Computed values

formula  symmetry  theory  total (electronic + ionic) dielectric constant
tetragonal Ga$_2$GeS  #122  r²SCAN  15